Simulation summary

* Cd$_5$HgS$_6$ [P2, No. 3], point defect Cl$_\text{S}$ (next to 4 Cd), 1 out of 12: DFT (PBEsol) substitution energy 0.36 eV